First-principles data

According to rev-vdW-DF2, Ge replacing As in monoclinic Sr2Ni2As2N [C2/m] (1 out of 8) has a density of states within about 0.4 eV of the Fermi energy of 0.602 states/eV per atom.